Simulation summary

[HSE] ZnHfTa2O8 [C2/c]: cell volume per atom = 12 Å3/atom
[r²SCAN] TaWB [P3m1]: formation enthalpy = -0.3 eV per atom
[a fit to the RPA's screening (on r2SCAN's bands)] TaBO4 [I41/a]: reciprocal screening length = 1.56 Å⁻¹
[r2SCAN+U] K2Ni2O3 [I213]: total magnetic moment per atom = 0.0 μB/atom
[r²SCAN] Ti3Fe2Hg2 [I4/mmm]: D_calc = 9.60 g/cm3, energy relative to the most stable decomposition products = 49 meV atom⁻¹, E_coh = 3.59 eV per atom, total density of states (TDOS) at EF = 0.73 per eV per atom
[r²SCAN] NaCl-type LaO: formation enthalpy = -3.1 eV per atom
[r²SCAN] NaMo6Sb2 [I4/mmm]: total magnetic moment per atom = 0.0 μB/atom
[r²SCAN] W35C37 [P-6m2]: formation enthalpy = -0.1 eV per atom
[rev-vdW-DF2] SrSnF6 [P42/m]: cell volume per atom = 15 Å3/atom
[HSE] LaAc3O3(O2)3 [C2/m], treated as non-magnetic: computed Eg = 5.0 eV
[r2SCAN+rVV10] RbCuSiTe2Se [C2221]: formation enthalpy = -0.5 eV per atom
[HSE] chalcopyrite BeSiN2 [I-42d]: computed Eg = 4.9 eV
[r²SCAN] Al4W5ReN12 [Amm2]: formation enthalpy = -0.9 eV per atom
[r²SCAN] Ac2CuGa3 [P6/mmm], (20-21)-oriented surface: surface energy = 0.9 J/m^2
[r2SCANh] Ca7PtGa16Se16S16 [P2]: formation enthalpy = -1.2 eV per atom
[r²SCAN] Ti3V2Ru2 [R-3m]: formation enthalpy = -0.5 eV per atom